Calculations on LuY3Si6N8O6 [Cm] with DFT (PBEsol) yield a mean distance d_avg of the 9 nearest atoms from the Lu site of 2.509 Å.